{"formula": "CaO6Pb2Ru", "sg": "P2_1/c", "xc": "r2SCAN meta-GGA", "magnetic moment per atom [μB/atom]": 0.20}
{"formula": "TmB2C2", "sg": "P4/mbm", "xc": "r2SCAN meta-GGA", "remark": "4f moments left out", "magnetic moment per atom [μB/atom]": 0.00}
{"formula": "CaO6SnTi2", "sg": "Pmc2_1", "xc": "HSE06 hybrid DFT", "magnetic moment per atom [μB/atom]": 0.00}
{"formula": "ZnAl4", "sg": "R-3m", "xc": "r2SCAN meta-GGA", "magnetic moment per atom [μB/atom]": 0.00}
{"formula": "Ge2La3O14SbZn3", "sg": "P321", "xc": "HSE06 hybrid DFT", "magnetic moment per atom [μB/atom]": 0.00}
{"formula": "HfRe", "sg": "Pm-3m", "xc": "r2SCAN meta-GGA", "magnetic moment per atom [μB/atom]": 0.00}
{"formula": "BFe6Ga2", "sg": "P-62m", "xc": "r2SCAN meta-GGA", "magnetic moment per atom [μB/atom]": 1.67}
{"formula": "Ca3YZn4", "sg": "P4/mmm", "xc": "r2SCAN meta-GGA", "magnetic moment per atom [μB/atom]": 0.00}